Calculated properties

[r²SCAN, static, by perturbation theory] SrHfV2WO11 [Cc, monoclinic]: powder-averaged static d = 4.36 pm/V, largest static d for like polarisations = 6.83 pm/V
[r²SCAN, static, by perturbation theory] Cd2SiTe4 [Pc, monoclinic]: powder-averaged static d = 53.42 pm/V, largest static d for like polarisations = 106.12 pm/V
[r²SCAN, static, by perturbation theory] MgSn2F6 [Pmn21, orthorhombic]: powder-averaged static d = 0.67 pm/V, largest static d for like polarisations = 1.23 pm/V
[r²SCAN, static, by perturbation theory] aluminogermanate sodalite Na4Al3Ge3O12I: powder-averaged static d = 0.64 pm/V, largest static d for like polarisations = 0.88 pm/V